Calculated properties

At the r²SCAN+DMFT at 600 K, paramagnetic level, CrVO₃ [R32] (double counting: following, bands: r2scan, kelvin: 600) shows a max. long-lived local moment m_z (DMFT, PM phase) of 2.87 μB.

According to r²SCAN+DMFT at 600 K, paramagnetic, Mo₂O₃ [Ia-3] (double counting: following, bands: r2scan, kelvin: 600) has a max. long-lived local moment m_z (DMFT, PM phase) of 2.71 μB and a largest instantaneous local magnetic moment along one axis from DMFT of 2.88 μB.

At the PBEsol+DMFT at 600 K, paramagnetic level, AgVF7 [Imma] (double counting: following, bands: pbesol, kelvin: 600) shows a max. long-lived local moment m_z (DMFT, PM phase) of 0.84 μB and a largest instantaneous local magnetic moment along one axis from DMFT of 0.94 μB.

At the r²SCAN+DMFT at 600 K with a fixed double counting, paramagnetic level, LiMgSc₅V₂N₈ [P3m1] (double counting: fixed, bands: r2scan, kelvin: 600) shows a max. long-lived local moment m_z (DMFT, PM phase) of 0.64 μB and a largest instantaneous local magnetic moment along one axis from DMFT of 1.86 μB.

According to PBEsol+DMFT at 600 K with a fixed double counting, paramagnetic, pyrite-type NiS₂ [Pa-3] (double counting: fixed, kelvin: 600) has a max. long-lived local moment m_z (DMFT, PM phase) of 0.50 μB and a largest instantaneous local magnetic moment along one axis from DMFT of 1.14 μB.

According to PBEsol+DMFT at 600 K, paramagnetic, CuSiO3 [Pbcm] (double counting: following, bands: pbesol, kelvin: 600) has a max. long-lived local moment m_z (DMFT, PM phase) of 0.90 μB and a largest instantaneous local magnetic moment along one axis from DMFT of 0.94 μB.

According to r²SCAN+DMFT at 600 K with a fixed double counting, paramagnetic, CrRu₃Si₂ [P-3m1] (double counting: fixed, bands: r2scan, kelvin: 600) has a max. long-lived local moment m_z (DMFT, PM phase) of 2.42 μB and a largest instantaneous local magnetic moment along one axis from DMFT of 2.85 μB.

According to r²SCAN+DMFT at 600 K, paramagnetic, CuB₂O₄ [I-42d] (double counting: following, bands: r2scan, kelvin: 600) has a max. long-lived local moment m_z (DMFT, PM phase) of 0.88 μB and a largest instantaneous local magnetic moment along one axis from DMFT of 0.94 μB.

According to r²SCAN+DMFT at 600 K, paramagnetic, rutile NiO₂ (double counting: following, bands: r2scan, kelvin: 600) has a max. long-lived local moment m_z (DMFT, PM phase) of 0.01 μB and a largest instantaneous local magnetic moment along one axis from DMFT of 1.17 μB.

According to r²SCAN+DMFT at 300 K, paramagnetic, Cr₂O₅ [Pmmn] (double counting: following, bands: r2scan, kelvin: 300) has a max. long-lived local moment m_z (DMFT, PM phase) of 0.04 μB and a largest instantaneous local magnetic moment along one axis from DMFT of 1.69 μB.

According to r²SCAN+DMFT at 600 K, paramagnetic, calcite-type VBO₃ (double counting: following, kelvin: 600) has a max. long-lived local moment m_z (DMFT, PM phase) of 1.98 μB and a largest instantaneous local magnetic moment along one axis from DMFT of 2.15 μB.

At the r²SCAN+DMFT at 600 K with U = 6.5 eV, paramagnetic level, CaTiO₂ [R-3m] (u: 6.5, double counting: following, bands: r2scan, kelvin: 600) shows a max. long-lived local moment m_z (DMFT, PM phase) of 1.87 μB and a largest instantaneous local magnetic moment along one axis from DMFT of 2.01 μB.

At the r²SCAN+DMFT at 600 K, paramagnetic level, V₂SiO₄ [Pnma] (double counting: following, bands: r2scan, kelvin: 600) shows a max. long-lived local moment m_z (DMFT, PM phase) of 2.95 μB and a largest instantaneous local magnetic moment along one axis from DMFT of 3.01 μB.